First-principles data

According to ωB97M-V//ωB97X-D3(BJ), gaseous WCl5(NMe3)⁻ (triplet, anion of: pentachloro(trimethylamine)tungsten) (remark: the singlet is spin-contaminated, so the true gap is probably about twice this) has an electronic energy of the singlet relative to the triplet of 0.34 eV.
According to ωB97M-V//ωB97X-D3(BJ), gaseous MnCp(CO)(SMe2) (name: carbonyl(cyclopentadienyl)(dimethyl sulfide)manganese) (remark: the singlet is spin-contaminated, so the true gap is probably about twice this) has an electronic energy of the singlet relative to the triplet of 0.37 eV.
According to ωB97M-V//ωB97X-D3(BJ), gaseous Ni(OH)(dmap) (name: (1-dimethylamino-2-propoxo)(hydroxo)nickel) (remark: the singlet is spin-contaminated, so the true gap may differ much) has an electronic energy of the singlet relative to the triplet of 0.56 eV.
According to r2SCAN-D4//ωB97X-D3(BJ), gaseous VH(NHMe)3⁻ (triplet, anion of: hydridotris(methylamido)vanadium) (remark: the singlet is spin-contaminated, so the true gap is probably about twice this) has an electronic energy of the singlet relative to the triplet of 0.58 eV.
According to r2SCAN-D4//ωB97X-D3(BJ), gaseous Cr(C6H6)(CO)2 (name: (benzene)dicarbonylchromium) (remark: a ground state's spin is unsure) has an electronic energy of the singlet relative to the triplet of 0.13 eV.
At the r2SCAN-D4//ωB97X-D3(BJ) level, gaseous MnCp(CO)(PF3) (name: carbonyl(cyclopentadienyl)(trifluorophosphine)manganese) (remark: a ground state's spin is unsure) shows an electronic energy of the singlet relative to the triplet of 0.14 eV.
At the r2SCAN-D4//ωB97X-D3(BJ) level, gaseous Ni(OH)(iPr-amd) (name: (N,N'-diisopropylacetamidinato)(hydroxo)nickel) (remark: the singlet is spin-contaminated, so the true gap may differ much) shows an electronic energy of the singlet relative to the triplet of 0.30 eV.